Computed values

Within HSE12s, trigonal VInSbF6 [No. 143] (+2% biaxial strain parallel to (0001), zero out-of-plane strain) is found to have a magnetic moment per atom of 0.33 μB/atom.

Within DFT-HSE06, trigonal Cd3Mn3Se4Te2 [No. 156] (remark: not the ground state) is found to have a magnetic moment per atom of 1.25 μB/atom.

trigonal BaMoPO6 [No. 149] was studied in PBEsol+U+SOC (remark: not the ground state), where its magnetic moment per atom equals 0.11 μB/atom.

cubic intermetallic TiIrCoAl [No. 216] (at the lattice parameters of HfIrCoAl) was studied in optB86b-vdW+SOC, where its magnetic moment per atom equals 0.25 μB/atom.

Within DFT-r2SCAN, tetragonal Ba2VO4 (barium vanadium oxide) [No. 139] (under biaxial strain of +1% in the (100) plane) is found to have a magnetic moment per atom of 0.14 μB/atom.

Within PBEsol+U+SOC, tetragonal Li2MnSnSe4 (lithium manganese tin selenide) [No. 82] (+3% biaxial strain parallel to (001), zero out-of-plane strain) is found to have a magnetic moment per atom of 0.00 μB/atom.

TaPd2Ni [P4/mmm] (-1.2% biaxial strain in the (001) plane) was studied in DFT (LDA), where its magnetic moment per atom equals 0.00 μB/atom.

Within DFT-HSE06, HgMn3Se3Te [P3m1] (remark: not the ground state) is found to have a magnetic moment per atom of 1.88 μB/atom.